First-principles data

When SrCa3Pd4P4 in Pmm2 is calculated with MACE-MPA-0 (machine-learned potential), the heat of formation is -1.02 eV per atom.

We ran TM on NbFr2SeBr5 in I4mm, #107 (remark: doubtful: it includes the strain energy of another functional's geometry) and found that its heat of formation is -1.47 eV per atom.

We ran hybrid DFT (HSE06) on Sn4Sr4O11 in Pm, #6 and found that its heat of formation is -2.15 eV per atom.

We ran r²SCAN+rVV10 on a 2D form of MoSeTe in Imm2, #44 (1 layer) and found that its heat of formation is -0.44 eV per atom.